DFT results

DFT (r2SCAN) run on Rh4Pd2Be5 in Cmmm finished: theoretical density = 8.88 g/cc, formation energy with respect to competing phases = 109 meV/atom, atomisation energy per atom = 4.95 eV atom⁻¹, density of states at the Fermi energy = 0.49 per eV per atom
HSE06 with spin-orbit coupling where it matters, at 300 K run on InAlN2 in Pna21 finished: m*_DOS,h (HSE06) = 2.49 m_e
DFT (r2SCAN) run on tetragonal barium metaniobate in P4, tetragonal finished: net magnetization = 0.00 Bohr magnetons per atom
revTPSS run on orthorhombic Sc5PdGe2 in Cmcm, orthorhombic, nitrogen interstitial defect (remark: in a cell of 16 atoms) finished: single-atom nitrogen binding energy in the host = 3.47 eV, V(host + one N atom) − V(host) = -4.8 Å³